Calculated properties

r²SCAN+rVV10 predicts that an unsupported (101) nanosheet comprising 8 cationic layers of orthorhombic Pca21-ZrO₂ ([001] polar axis, NH groups replacing oxygen one for one, 3 per 37 Å² on each face, face polarity from the unrelaxed cut) (remark: not checked against measurements; the film left that phase as it relaxed, and what it became depends on the search) has an excess normal force per unit width per face along the 5.06 Å cell edge (positive in tension) of -4.59 N/m, a half the slab's total excess 2D stress perpendicular to the 5.06 Å lattice vector (tensile positive) of 6.36 N/m and an abs. excess shear stress (per face, along the 5.06 Å cell axis) of 0.04 N/m.